crystal & space group & system & functional & result \\
\hline
cubic HfNiRhIn & F-43m, no. 216 & on the lattice of HfRuRhIn & LDA & mean density of states in a window of roughly ±0.2 eV centred on EF 0.694 states/eV per atom; average band velocity magnitude at EF 4.147 10⁵ m/s; largest single-site spin moment (m_max) 0.000 μB \\
rhombohedral Li2MgZnH6 & R3, no. 146 & at 3 GPa & PBEsol & theoretical E_gap 2.36 eV \\